Computed values

[ωB97M-V/C-PCM//B3LYP-D4] the aqueous cleavage of the Si-N bond of Si(NHSiH3)2F-NHSiH3 (a cluster model of silicon nitride) by H3PO4, 3 further explicit waters, etchant at 1 mol/L, associative path (remark: this method missed its lab check; the change with temperature is unreliable; ωB97M-V's Si-N barriers are far below those from measured etch rates): log10 of the pseudo-first-order Eyring rate constant per bond in s⁻¹ at 80 °C and 1 mol/L etchant = 4.0, log10 of the pseudo-first-order Eyring rate constant per bond in s⁻¹ at 160 °C and 1 mol/L etchant = 3.5